Q: What does PET-OMAD-S (machine-learned potential) give for Ti8Si2C3N (space group #8)?
A: The transverse speed of sound in a polycrystal is 4.782 km/s and the elastic Debye temperature is 685.4 K.

Task: estimate the SevenNet-l3i5 (machine-learned potential) result for Cd4As3P5 (space group #1).
Answer: transverse speed of sound in a polycrystal 1.789 km/s and elastic Debye temperature 202.6 K

Task: estimate the r2SCAN result for Al2TeSSe (space group Cc).
Answer: transverse speed of sound in a polycrystal 2.250 km/s and elastic Debye temperature 242.4 K

Task: estimate the PET-MAD-S 1.6 (machine-learned potential) result for Hg3CdSe2S2 (space group #35).
Answer: transverse speed of sound in a polycrystal 1.381 km/s and elastic Debye temperature 153.3 K

Task: estimate the PET-MAD-S 1.6 (machine-learned potential) result for Ga6Y6Se2S (space group #12).
Answer: transverse speed of sound in a polycrystal 2.836 km/s and elastic Debye temperature 334.2 K

Q: What does MACE-MPA-0 (machine-learned potential) give for Y3ScRu6Ni2 (space group R3m)?
A: The transverse speed of sound in a polycrystal is 2.344 km/s and the elastic Debye temperature is 304.9 K.

Task: estimate the SevenNet-l3i5 (machine-learned potential) result for AuNbTa4 (space group #38).
Answer: transverse speed of sound in a polycrystal 1.266 km/s and elastic Debye temperature 162.8 K

Q: What does PBEsol give for ZnSiO3 (space group #62)?
A: The transverse speed of sound in a polycrystal is 5.102 km/s and the elastic Debye temperature is 833.6 K.

Q: What does PET-OMat-S (machine-learned potential) give for Cd2Ag3CuGe2S4Se4 (space group #5)?
A: The transverse speed of sound in a polycrystal is 1.859 km/s and the elastic Debye temperature is 214.3 K.

Task: estimate the PBEsol result for Ga2Fe3Nb (space group #164).
Answer: transverse speed of sound in a polycrystal 3.426 km/s and elastic Debye temperature 494.0 K

Task: estimate the PET-OMat-S (machine-learned potential) result for SnPb5Se4S2 (space group #10).
Answer: transverse speed of sound in a polycrystal 1.789 km/s and elastic Debye temperature 194.0 K

Q: What does PET-OMat-S (machine-learned potential) give for CoMn5PdFe2 (space group #8)?
A: The transverse speed of sound in a polycrystal is 2.950 km/s and the elastic Debye temperature is 426.7 K.